Calculations on interstitial H atom at the As-type core of a perfect 60-degree dislocation in As1 Ga1 (space group F-43m) (Burgers vector 1/2⟨110⟩, line along ⟨110⟩, glide plane (111), core structure: glide set, with a 5/7 ring and a single period, one defect per 16.0 Å of line) with dielectric-dependent r²SCAN hybrid on r²SCAN geometries (remark: the same calculation in r2SCAN missed its lab check in Si; includes the potential of a charged line, which depends on the cell) yield a segregation energy to the dislocation for charge state +1, sign chosen so that positive means attraction of 1.39 eV.